Computed values

Ga2AlPSb2 (space group P3m1), on the lattice of Ga2AlAsSb2 by PBE => near-Fermi-level density of states (DOS, window half-width ≈ 0.2 eV) 0.055 states/eV per atom
BaAgFeAs2 (space group F222) by PBEsol (remark: doubtful: it includes the strain energy of another functional's geometry) => formation energy -0.4 eV/atom
Ba2GaPO6 (space group Pmm2) by PET-OMAD-S (machine-learned potential) => lowest zone-center optical phonon frequency (negative if imaginary) -493.1 cm⁻¹
GaN, two-dimensional crystal by GFN1-xTB (tight binding) => lowest zone-center optical phonon frequency (negative if imaginary) 141.6 cm⁻¹
PtNiSi (space group F-43m), +3% biaxial strain in the (110) plane by revPBE => near-Fermi-level density of states (DOS, window half-width ≈ 0.2 eV) 0.452 states/eV per atom, Fermi-surface average of v_F 6.153 10⁵ m/s
LiInPI (space group R3m), at 2 GPa by GLLB-SC (remark: doubtful) => hole effective mass (harmonic mean over directions) 0.435 m0
ScCdInO4 (space group R3m), at 12 GPa by PBE => lattice parameter a 3.411 angstrom, c-axis lattice parameter 27.50 angstrom, density 6.045 g cm⁻³, ⟨d_NN⟩ 2.078 angstrom, shortest center-to-vertex distance in the Sc coordination polyhedron 1.970 angstrom, distance from scandium to the furthest atom in its first coordination sphere 2.096 angstrom
Ni3In3Sb2 (space group Pmm2) by TPSS => near-Fermi-level density of states (DOS, window half-width ≈ 0.2 eV) 0.617 states/eV per atom
stannite Cu2HgGeS4, (001) biaxial strain, ε = +1.5% by r²SCAN => lattice parameter a 5.589 angstrom, c-axis lattice parameter 10.28 angstrom, density 5.463 g cm⁻³, ⟨d_NN⟩ 2.311 angstrom, shortest center-to-vertex distance in the Hg coordination polyhedron 2.585 angstrom, distance from mercury to the furthest atom in its first coordination sphere 2.585 angstrom; vs lab value: unstrained Cu2HgGeS4 (low-temperature tetragonal, I-42m): density = 5.5339 g/cm³ (calculated from X-ray cell); unstrained Cu2HgGeS4 (stannite, I-42m): a = 5.49, c = 10.55 Å (300 K)
Ni3SnBi (space group P-6m2) by MACE-MPA-0 (machine-learned potential) => lowest zone-center optical phonon frequency (negative if imaginary) 57.47 cm⁻¹
Sn2GeC (space group Pmm2) by MS2 (remark: doubtful: it includes the strain energy of another functional's geometry) => formation energy 0.6 eV/atom
Hf2Ti3N5 (space group Immm), +3% biaxial strain in the (010) plane by PBEsol => near-Fermi-level density of states (DOS, window half-width ≈ 0.2 eV) 0.385 states/eV per atom, average in-plane stress (σ_xx + σ_yy)/2 (tensile > 0) 16.97 GPa
BeMg3Hg3Te7 (space group R3m) by LDA => formation energy -0.4 eV/atom
VOS (space group Pmn21) by RPBE => net spin moment 0.3 μB/atom
Rb3PBr6 (space group Fm-3m) by SevenNet-0 (machine-learned potential) => lowest zone-center optical phonon frequency (negative if imaginary) -34.97 cm⁻¹
P (space group Cmce), (010) biaxial strain, ε = +0.5% by LDA => near-Fermi-level density of states (DOS, window half-width ≈ 0.2 eV) 0.049 states/eV per atom, strain-induced change in total energy 0.342 meV atom⁻¹, average in-plane stress (σ_xx + σ_yy)/2 (tensile > 0) 0.766 GPa
ThHg2 (space group P63/mmc), -3.6% biaxial strain in the (10-10) plane, other dimensions held by LAK => near-Fermi-level density of states (DOS, window half-width ≈ 0.2 eV) 0.283 states/eV per atom
Ba2TiSnO6 (space group P4/mmm), P = 16 GPa by PBEsol => change in cell volume -7.732 %
PbVCSn (space group P3m1) by PBEsol => near-Fermi-level density of states (DOS, window half-width ≈ 0.2 eV) 0.783 states/eV per atom, Fermi-surface average of v_F 2.503 10⁵ m/s, highest spin magnetic moment among all atomic sites 1.369 μB
Ba3ZrTi2O9 (space group Amm2), (100) biaxial strain, ε = +1% by PBE => hole effective mass (harmonic mean over directions) 1.465 m0, strain-induced change in total energy 1.242 meV atom⁻¹, average in-plane stress (σ_xx + σ_yy)/2 (tensile > 0) 1.590 GPa
AgInO2 (space group P3m1), P = 4 GPa by PBEsol => near-Fermi-level density of states (DOS, window half-width ≈ 0.2 eV) 0.378 states/eV per atom, Fermi-surface average of v_F 1.232 10⁵ m/s
ordered SnS1.5Se0.5 (space group P3m1) by PBE+D3(BJ) => volume 23 Å³/atom
HfTiO4 (space group I41md), +2.25% biaxial strain in the (001) plane by HSE06 => theoretical minimum direct band gap 4.057 eV
HfTa2W2C5 (space group Imm2), +2.4% uniaxial deformation along [010], cell otherwise fixed by r²SCAN => ⟨d_NN⟩ 2.211 angstrom, shortest center-to-vertex distance in the W coordination polyhedron 2.192 angstrom, distance from tungsten to the furthest atom in its first coordination sphere 2.284 angstrom